Calculated properties

* outward diffusion of H at the Si-terminated C54-TiSi2(111) surface, axes a < b < c, the most weakly bound atom of an adsorbed layer of 10.3 H atoms/nm² (7 per cell), with the others left on the surface, from its most stable site 2.15 to 4.3 Å deep to that up to 2.15 Å deep, no tunneling: BEEF-vdW + harmonic transition-state theory on rescaled rev-vdW-DF2 geometries and vibrations (remark: not checked against measurements; the clean surface is partly reconstructed; the shallow and deep sites lie at nearly one depth; the layer reconstructs the surface, and other reconstructions may be lower) common logarithm of the first-order rate constant (s⁻¹) at 200 °C 12.0, common logarithm of the first-order rate constant (s⁻¹) at 300 °C 12.2, common logarithm of the first-order rate constant (s⁻¹) at 400 °C 12.4
* boron diffusion from below toward the Rh(111) surface, 1.8 B nm⁻², initial state: lowest-energy site 2.15–4.3 Å deep, final state: lowest-energy site ≤ 2.15 Å deep: r2SCAN+rVV10 + harmonic transition-state theory on rescaled rev-vdW-DF2 geometries and vibrations (remark: not checked against measurements; the slab may have a lower magnetic state) common logarithm of the first-order rate constant (s⁻¹) at 200 °C -15.4, common logarithm of the first-order rate constant (s⁻¹) at 300 °C -10.4, common logarithm of the first-order rate constant (s⁻¹) at 400 °C -6.9